First-principles data

Q: What does r²SCAN give for tetragonal Au7GeBi2 (#115)?
A: The magnitude of the Bi quadrupole coupling constant is 133 MHz and the frequency of the uppermost Bi NQR line is 22.0 MHz.

Q: What does r²SCAN give for tetragonal Zr4RhCu (#97)?
A: The formation energy is -0.36 eV/atom.